Crystal & Space group & Method & Remark & NbSe$_{2}$Br$_{2}$–NbS$_{2}$Br$_{2}$ mixing energy (C2/m endmembers as reference) [meV/atom] \\
\hline
Nb$_{2}$SeS$_{3}$Br$_{4}$ & #8 & GGA-PBE & doubtful: it includes the strain energy of another functional's geometry & 6.673 \\
Nb$_{2}$Se$_{3}$SBr$_{4}$ & #8 & SCAN & doubtful: it includes the strain energy of another functional's geometry & 5.43 \\